| crystal | case | method | remark | trap energy ET − EV for the +4/+3 transition, with respect to the a-In₂O₃ valence band [eV] |
|---|---|---|---|---|
| O vacancy with extra NH, near the a-HfO₂/a-In₂O₃ interface | 5.4 Å into the amorphous HfO2 from interface 1 | r²SCAN | one site in one model; a metastable level in HSE06; the passivant doesn't stay bonded at the defect; includes a wider rearrangement of the stack; the same calculation in HSE06 missed its lab check | 0.70 |